{"formula": "BaAu2BAs", "sg": "I4mm", "xc": "DFT (PBEsol)", "enthalpy of formation [eV/atom]": -0.2}
{"formula": "Ni₅Ge", "sg": "Cmmm", "xc": "MACE-MPA-0 (machine-learned potential)", "enthalpy of formation [eV/atom]": -0.2}
{"formula": "CaSr5As4", "sg": "P-3m1", "xc": "PET-MAD-S 1.6 (machine-learned potential)", "enthalpy of formation [eV/atom]": -1.3}
{"formula": "Ti₂GaB₆", "sg": "R3̄m", "xc": "r²SCAN+rVV10", "enthalpy of formation [eV/atom]": -0.5}